Calculations on the etch step (*N)2SiF2 + HF(g) + H2O(g) → (*N)SiF3 + *NH + H2O(g) (HF breaking the Si-N back bond, with H2O as the proton's relay; once the site has reacted with 1 HF) on amorphous Si3N4 with 4.3 NH2 and 4.3 NH per nm² (at the Si that starts bonded to F at 1.59, F at 1.61, N at 1.73 and N at 1.75 Å, whose 1.73 Å bond breaks, 1.16 nm² cell) with r2SCAN+rVV10 (remark: one patch of a glass that a learned potential made; one site of one small amorphous model; the surface is metastable, as it has a lower form) yield a q_Hirshfeld(reacting N, TS) of -0.23 e, a q_Hirshfeld(reacting F, TS) of -0.32 e and a q_Hirshfeld(reacting O, TS) of -0.25 e.

With r2SCAN, we obtain for an unsupported nanowire of diameter 1.17 nm with its axis along [100], made of cubic IrAl (Pm-3m, cubic) (wire stoichiometry Al₁₂Ir₁₂, 24 atoms in the 1D unit cell) (remark: not checked against measurements) an energy ΔE above the bulk crystalline phase (T = 0 K) of 0.725 eV atom⁻¹ and an excess energy per unit nominal surface area at 0 K of 2.53 J/m^2.

With RPBE//rev-vdW-DF2, we obtain for the reaction CH2CH* → CH2* + CH* on Si-terminated TaSi2(10-12) (remark: not checked against measurements; the surface itself rearranges) a reaction energy at infinite separation of the adsorbed species of -0.11 eV.

Calculations on polar orthorhombic (Pca21) HfO2 with Cd on 3.12% of the cation sites and compensating vacancies on 1.56% of the O sites (stress-free, one quasi-random Hf31CdO63 cell) with PBEsol (remark: not checked against measurements) yield a unit-cell edge length a of 5.230 Å, a b of 5.018 Å and a unit-cell dimension along the c axis of 5.061 Å.

With r2SCAN+rVV10, we obtain for the etch step (*Ge)(*Si)SiCl2 + Cl(g) → (*Si)SiCl3 + *Ge• (Cl• breaking the Si-Ge back bond, from the Si side; once the site has reacted with 1 Cl2) on Si₀.₅Ge₀.₅(100)(2×1) with one Cl per dimer atom (simulation cell with a 1.22 nm² cross-section parallel to the surface) (remark: includes the strain of a crowded layer; its electronic state is in doubt; one random arrangement of the alloy; the saddle covers only a later part of the step) a Si-Cl separation at the saddle point (bond formed in the reaction) of 2.09 Å, an interatomic Si-Ge distance in the activated complex (bond cleaved by the reaction) of 2.86 Å and a lower bound on the imaginary frequency of the transition state of 31 cm^-1.

With B2GP-PLYP-D3(BJ)//ωB97X-D3(BJ), we obtain for Cl-atom loss on electron ionization of gaseous TiCl(OH) (products: Ti(OH)⁺ + Cl + 2 e⁻) (remark: not checked against measurements) a thermodynamic energy threshold E_thr at 0 K of 11.69 eV.

With r2SCAN, we obtain for Rh-substituting Cu at the [001] symmetric tilt Σ5 (310) grain boundary in CsCl-type RhAl (energetically preferred site, 0.84 nm² of boundary area per solute atom) a shortest Cu–Al interatomic distance involving the solute of 2.49 Å, a shortest Cu–Rh interatomic distance involving the solute of 2.52 Å, a Bader charge of the Cu solute of -0.68 e and a V_Vor(Cu solute) of 14.2 Å^3.

Calculations on aqueous [As(C2O4)(OH)(H2O)] (seesaw, singlet, ligand bound by 2 carboxyl O; ligand, in any protonation state: oxalate) with B3LYP-D4/C-PCM with 12 explicit outer waters yield a mean arsenic–carboxyl oxygen bond length of 1.960 Å, a mean bond length ⟨As–OH⟩ of 1.784 Å, an average arsenic–water bond length of 2.296 Å, a number of H-bonds donated to outer-shell waters of 3 and a number of HOH···solute hydrogen bonds from the outer waters of 4.

Calculations on the Al_Zr–Vac_O complex in monoclinic HfZrO₄ (Pc, monoclinic) (ferroelectric orthorhombic phase with alternating (001) planes of Hf and Zr, q = -1, at the O site neighboring 2 Hf at 2.12–2.24 Å and 2 Zr at 2.15–2.26 Å) with r2SCAN (remark: such values missed their lab check, which had only other elements) yield an initial-state Hf 4f core-level shift ΔEB with respect to the perfect crystal for the atom at 2.7 Å from the defect centre of -0.65 eV, an initial-state Zr 3d core-level shift ΔEB with respect to the perfect crystal for the atom at 2.7 Å from the defect centre of -0.98 eV, an initial-state Hf 4f core-level shift ΔEB with respect to the perfect crystal for the atom at 3.0 Å from the defect centre of -0.41 eV and an initial-state Hf 4f core-level shift ΔEB with respect to the perfect crystal for the atom at 4.3 Å from the defect centre of -0.15 eV.

Calculations on the elementary step MoO₂(NH₂)* → MoO₂* + NH₂* on the Mo/N termination of β-Mo₂N(001) with harmonic transition-state theory on RPBE//rev-vdW-DF2 yield a log10 k_fwd (s⁻¹) at 200 °C of 5.9, a log10 k_fwd (s⁻¹) at 300 °C of 7.2, a log10 k_fwd (s⁻¹) at 400 °C of 8.1 and a base-10 logarithm of the per-site reverse rate constant in s⁻¹ at 300 °C and unit coverages of 7.4.

With r2SCAN-D4//ωB97X-D3(BJ), we obtain for the gas-phase ion-pair formation e⁻ + Rh(iPr-amd) → Rh⁻ + iPr-amd⁺ (rearranged) + e⁻ (iPr-amd: N,N'-diisopropylacetamidinato) (remark: not checked against measurements; a ground state's spin is unsure; an atom's spin-orbit lowering may be too small) a thermodynamic energy threshold E_thr at 0 K of 7.66 eV.

With transition-state theory on r2SCAN+rVV10 with PBEsol's prefactor, we obtain for a single Ru adatom at a type-A step edge (square microfacet) of Pt(111) (remark: this method missed its lab check on barriers; the adatom is metastable, as it's lower once it enters or rearranges the surface; the slab's magnetism may be an artefact) a hopping rate per path along the step edge, at its foot, at 25 °C of 0.024 s⁻¹, a hopping rate per path along the step edge, at its foot, at 100 °C of 18 s⁻¹, a hopping rate per path along the step edge, at its foot, at 250 °C of 36000 s⁻¹ and a hopping rate per path along the step edge, at its foot, at 400 °C of 2.4e+06 s⁻¹.

With rev-vdW-DF2, we obtain for a bilayer of MoSSe (S-Mo-Se from the bottom) on WSe2 sliding from AbA BcB to AbA CaC stacking (registry given bottom first, anions in caps, strained to a shared lattice constant a) (remark: not checked against measurements) a lattice parameter of 3.263 Å, a change in the electrostatic potential discontinuity, top-side minus bottom-side vacuum of 131.3 mV and a switchable P_2D (half the absolute change in vertical dipole per area) of 0.581 pC/m.

Calculations on the reaction Si-O + H2O → Si-OH + H-O of one molecule with one Si-O bond in BPSG dielectric containing three boron and two phosphorus atoms per 14 silicon atoms (represented by Si₂₈B₆P₄O₇₅) (at one 1.65 Å bond selected for low product energy, attacked Si coordinated by 4 O, leaving O by 1 P and 1 Si, Si–O–P angle 137°) with transition-state theory on r2SCAN+rVV10 (remark: not checked against measurements; the glass is a bond-switching model; rough, as the saddle's unstable mode wasn't resolved; no tunnelling or back reaction) yield a log₁₀(k0/s⁻¹) at 25 °C, with the zero-point term absorbed into the prefactor k0 of 13.5, a common logarithm of the rate constant in s⁻¹ at T = 400 °C, given a molecule neighboring the bond of 7.0, a log₁₀ k_eff (effective rate per bond in s⁻¹, equilibrium with 1 bar gas, 400 °C) of -0.8, a log₁₀(k0/s⁻¹) at 400 °C, with the zero-point term absorbed into the prefactor k0 of 12.5, a common logarithm of the rate constant in s⁻¹ at T = 900 °C, given a molecule neighboring the bond of 9.0 and a log₁₀ k_eff (effective rate per bond in s⁻¹, equilibrium with 1 bar gas, 900 °C) of 1.4.

Calculations on tricarbonyl(trimethylenemethane)ruthenium adsorbed on a full inhibitor layer of acetylacetone (enol) (bound by Hacac → C5H7O2* + H*; 2.6 per nm²) on clean C54-TiSi₂(001) surface (cell footprint 1.57 nm²) with r2SCAN+rVV10 (remark: the slab has a lower form) yield a closest C···H contact, C of the molecule to H of an inhibitor of 2.64 Å, a height of the precursor's Ru relative to the undisturbed layer's topmost non-H atom of 2.0 Å and a total Bader charge of the adsorbed molecule of -0.04 e.

With r2SCAN ΔSCF, we obtain for an O atom (of a hydroxyl; neighbours Zn at 2.02 Å (which has 5 O), Zn at 2.03 Å (4 O), In at 2.45 Å (6 O); H at 0.973 Å; 0.97 Å from the defect) at interstitial H (charge +1; as a hydroxyl; nearest metals Zn at 2.4 Å, In at 2.5 Å, Zn at 2.5 Å, In at 2.6 Å and In at 2.6 Å) in amorphous oxide with a metal composition of In:Ga:Zn = 4:2:3 (remark: a learned potential made the glass; without the cell's charged background, about 0.2 eV higher per unit of positive charge) an O 1s core-level shift (CLS) from the mean O binding energy in the pristine film of 1.53 eV.

Calculations on the transition state for the gas-phase protolysis reaction Zn(CH₃)₂ + HCOOH → Zn(HCOO)(CH₃) + CH₄ (via the spin-singlet route) with ωB97X-D3(BJ) yield a length of the Zn-C bond being cleaved of 2.11 Å, a breaking-bond Zn-C MBO of 0.63, a length of the H-O bond being cleaved of 1.21 Å, a breaking-bond H-O MBO of 0.49, a forming Zn–O bond length of 2.04 Å and a Mayer bond order of the developing zinc–oxygen bond of 0.41.

Calculations on an uncharged 180° domain wall in an NbOI2-type monolayer of NbOCl2 (started between two pairs of chains, two walls per 2 cells) with r2SCAN+rVV10 (remark: not checked against measurements; the wall may be at a saddle, and functionals differ widely) yield a domain-wall energy per unit length (negative when stripes are favoured) of 0.08 meV/Å and a maximum polar displacement between domain walls normalized to the single-domain value of 1.

With r2SCAN-D4/SMD//B3LYP-D4, we obtain for the aqueous cleavage of the Si-H bond of Si(SiH3)(CH3)(OH)-H (a cluster model of silicon with carbon) by OH⁻ (3 further explicit waters, etchant at 1 mol/L, associative path) (remark: this method missed its lab check; the change with temperature is unreliable) a log10(k_Eyring/s⁻¹) per bond at 80 °C with 1 mol/L etchant of 4.6.

With optB88-vdW//r2SCAN+rVV10, we obtain for bis(ethylcyclopentadienyl)ruthenium adsorbed on a full inhibitor layer of chlorotrimethylsilane (bound by SiMe3Cl → SiC3H8Cl* + ½ H2; 1.9 per nm²), less one molecule per cell, on bare Ru(0001) surface (cell footprint 1.57 nm²) (remark: not checked against measurements; includes a rearrangement of the surface; the inhibitors move aside, over an unknown barrier; the reference layer relaxed to a lower form) an adsorption energy for molecular (undissociated) adsorption, negative if favourable of -1.46 eV.

With DD-PBE0, we obtain for oxygen vacancy in amorphous In–Ga–Zn–O (In:Ga:Zn = 1:3:6) (S7 (154-atom structural model)) (remark: a learned potential made the glass; not checked against measurements) a long-range migration barrier from the lowest-energy site, charge state +2 of 1.94 eV.

Calculations on Li_Be in alpha-BeO (direction-averaged, defect charge -1, carrier-phonon scattering not included) with r2SCAN + T-matrix and Boltzmann transport (remark: this method missed its lab check on dopants that give free carriers; the defect's scattering is probably a little low) yield a lattice thermal conductivity at 300 K for a defect concentration of 1 × 10¹⁷ cm⁻³ of 353 W/(m K), a phononic thermal conductivity at 300 K with 1 × 10¹⁸ defects per cubic centimeter of 351 W/(m K), a phonon contribution to the thermal conductivity at 300 K with 1 × 10¹⁹ defects per cm³ of 333 W/(m K), a phononic thermal conductivity at 300 K with 1 × 10²⁰ defects per cubic centimeter of 234 W/(m K) and a κL at 300 K with 1 × 10²¹ defects/cm³ of 102 W/(m K).

Calculations on Zn_Ge in rutile GeO₂ (P4₂/mnm, tetragonal) (lowest-energy configuration for each charge state) with HSEsol (remark: not checked against measurements) yield a (-/2-) defect level above the top of the valence band of 1.06 eV, a dε(-1/-2)/dP, referenced to the VBM of 15 meV/GPa and a pressure dependence of the (-1/-2) level depth below EC, d(EC − ET)/dP of 37 meV/GPa.

Calculations on an O atom (bonded to 2 In and 1 Zn; 2.56 Å from the defect) at interstitial H (charge -1; as H on metal; nearest metals In at 2.1 Å, In at 2.2 Å, In at 2.2 Å, In at 2.9 Å and Zn at 2.9 Å) in amorphous oxide with a metal composition of In:Ga:Zn = 5:1:6 with LAK on r2SCAN geometries (remark: such values missed their lab check; a learned potential made the glass; usually not the lowest form at this charge) yield a C_Q (e²qQ/h) of ¹⁷O of 4.79 MHz.

With HSE06 on r2SCAN geometries, we obtain for an O vacancy (charge +1; the missing O was bonded to 3 Ga; nearest metals Ga at 1.8 Å, Ga at 2.2 Å, Ga at 2.4 Å, Ga at 3.4 Å and Ga at 3.5 Å) in a-InGaO (In:Ga = 1:5) (remark: not checked against measurements; a learned potential made the glass; this form is never the stable one in HSE06) an overall ESR hyperfine broadening from In, Ga and H nuclei (standard deviation σ) of 53.5 mT, a second-moment width √M2 of the full In, Ga and H ESR hyperfine envelope omitting the nucleus with the largest share of M2 of 28.2 mT and a spin participation ratio (as a fraction of a cell of about 180 atoms) of 0.038.

Calculations on tetrakis(dimethylamido)hafnium adsorbed on a full inhibitor layer of butanethiol (bound by BuSH → C4H9S* + ½ H2; 5.9 per nm²) on bare Mo(110) surface (cell footprint 1.54 nm²) with rev-vdW-DF2//r2SCAN+rVV10 (remark: not checked against measurements) yield an adsorption energy for molecular (undissociated) adsorption, negative if favourable of -0.54 eV.

Calculations on an isolated pair of neutral Mg and Sr atoms (lowest electronic state found, spin-unrestricted) with scalar-relativistic Hartree-Fock (remark: unlike r2SCAN's) yield a number of unpaired electrons (nα − nβ) at r = 2.4 Å of 0.00, a number of unpaired electrons (nα − nβ) at r = 2.6 Å of 0.00 and a number of unpaired electrons (nα − nβ) at r = 2.8 Å of 0.00.

With rev-vdW-DF2, we obtain for SiI₂ on Co/Si-terminated CoSi(100) (remark: some starts fell apart, so it may be short-lived) a shortest interfacial I–Co bond, adsorbate I to surface Co of 2.60 Å, a shortest interfacial Si–Co bond, adsorbate Si to surface Co of 2.25 Å, a shortest silicon-silicon bond from adsorbate to surface of 2.59 Å, a shortest interfacial I–Si bond, adsorbate I to surface Si of 3.00 Å and a longest I-Si bond length in the adsorbate of 2.91 Å.

With DD-r2SCAN, we obtain for Os_Si in 4H-SiC (hexagonal Si site, spin moment 0 μB in charge state 0 and 1 μB in charge state -1) a (0/-) defect level above the top of the valence band of 2.97 eV and a (0/-) defect level below the bottom of the conduction band of 0.54 eV.

With optB86b-vdW, we obtain for a stack of MoSe2, MoSe2 and WSe2 (bottom to top) in AbA BaB AbA stacking (sites lettered from the bottom, anions in capitals, strained to a common lattice) (remark: not checked against measurements) a separation of the closest atomic planes of layers 1 and 2 (numbered bottom to top) of 3.173 Å and a separation of the closest atomic planes of layers 2 and 3 (numbered bottom to top) of 3.180 Å.

Calculations on monoclinic Rb₃Cu₈S₆ (C2/m, monoclinic) (r2SCAN-optimized geometry with lattice parameters b < c < a) with HSE06 + Boltzmann transport with a constant mean free path (remark: the same calculation in r2SCAN missed its lab check; so anisotropic that a polycrystal's value can lie far from the mean) yield a directionally averaged low-field Hall coefficient R0 at T = 295 K of -4.23 ×10⁻¹⁰ m³/C.

Calculations on the gas-phase dissociation TaF5(py) → TaF5 + pyridine (py: pyridine) with B2GP-PLYP-D3(BJ)//ωB97X-D3(BJ) (remark: not checked against measurements) yield a bond strength (BDE, 0 K) of 1.55 eV.